Crystal, Case, Method, Remark, "Electron affinity (EA) based on the bulk conduction band edge, averaged over the top and bottom surfaces [eV]"
"m-HfO2 (001) slab in vacuum (P21/c, 6 cation layers)", H2O coverage of 4 per 26 Å² on each side, HSE06 on r²SCAN+rVV10 geometries, not checked against measurements; some molecules are loosely bound and turn easily; sensitive to the arrangement of H; the k-mesh can miss a band edge, 1.81
a free-standing (001) film of 6 cation layers cut from tetragonal (P42/nmc) ZrO2, "indexed on a 3.6 × 3.6 × 5.2 Å cell, with 2 NH3 taken up on each face per 26 Å² cell", one-shot HSE06 on r²SCAN+rVV10 orbitals and geometries, not checked against measurements; it may have no barrier to the lower form; sensitive to the arrangement of H; only metastable; the k-mesh can miss a band edge, -0.58
"m-Hf0.5Zr0.5O2 (100) slab in vacuum (P21/c, 4 cation layers)", "alternating Hf and Zr planes, bare surfaces", one-shot HSE06 on r²SCAN+rVV10 orbitals and geometries, not checked against measurements; the k-mesh can miss a band edge, 3.12